DFT results

NaW2CN2 (P63/mmc) by DFT-PBE -> net magnetization 0.00 μ_B/atom
trigonal tellurium (P3_121) by r²SCAN+rVV10 -> net magnetization 0.00 μ_B/atom
Sc2Ti3Si3 (P6_3/mcm) by DFT-PBE -> net magnetization 0.00 μ_B/atom
SrCuSb (P6_3/mmc) by DFT-PBE -> net magnetization 0.00 μ_B/atom
Mn2FeCl6 (C2/m) by r²SCAN+U (remark: the magnetic order is undecided) -> net magnetization 1.56 μ_B/atom
GeSiH6Br2 (Pmc2_1) by r²SCAN+D4 -> net magnetization 0.00 μ_B/atom
TcN (Imm2) by DFT (r2SCAN) -> net magnetization 0.00 μ_B/atom
Li4Ca3F10 (Immm) by DFT (r2SCAN) -> net magnetization 0.00 μ_B/atom
Li7N2Cl (P-3m1) by r²SCANh -> net magnetization 0.00 μ_B/atom
Cs3Co2(ClO4)Cl6 (Cmm2) by DFT (r2SCAN) (remark: the magnetic order is undecided) -> net magnetization 0.38 μ_B/atom
Nb2Ir2GaSb (I-42d) by DFT (r2SCAN) -> net magnetization 0.00 μ_B/atom
Sc2CBr2 (P-3m1) by r²SCAN+D4 -> net magnetization 0.00 μ_B/atom
TiFe4Si3 (Im-3m) by DFT (r2SCAN) -> net magnetization 0.00 μ_B/atom
EuB4O7 (europium(II) tetraborate) (Pmn2_1) by DFT (r2SCAN) (remark: the magnetic order is undecided) -> net magnetization 0.58 μ_B/atom
RbMo3O8 (P-3m1) by hybrid DFT (HSE06) -> net magnetization 0.00 μ_B/atom
BaCaAuBi (P4/nmm) by DFT (r2SCAN) -> net magnetization 0.00 μ_B/atom
CaRhAs (I41md) by DFT (r2SCAN) -> net magnetization 0.00 μ_B/atom
Li2Pd5F12 (C2/m) by DFT (r2SCAN) -> net magnetization 0.00 μ_B/atom
CuAlGeSe4 (I-4) by r²SCANh -> net magnetization 0.00 μ_B/atom
K2Sr5O6 (R-3m) by r²SCAN+rVV10 -> net magnetization 0.00 μ_B/atom
Ca13Ni2Zn4 (Immm) by DFT (r2SCAN) -> net magnetization 0.00 μ_B/atom
BaFeH8 (Amm2) by DFT (r2SCAN) -> net magnetization 0.00 μ_B/atom
CsAsO3 (Pbcm) by DFT-PBE -> net magnetization 0.00 μ_B/atom
LuPdGa2 (Cmcm) by DFT (r2SCAN) -> net magnetization 0.00 μ_B/atom